Calculated properties

DFT-PBEsol gives Hg4Si3GeSe4 in Cm, No. 8 (remark: doubtful: the cell and its end members may not have kept one structure) a mixing energy relative to HgGeSe and HgSiSe in the Pmn21 structure of 0.555 meV per atom.